First-principles data

PBE+D3(BJ) run on Ca2In (space group Pnma), +2% biaxial strain in the (001) plane, other dimensions held finished: density of states within about 0.4 eV of the Fermi level = 0.785 states/eV per atom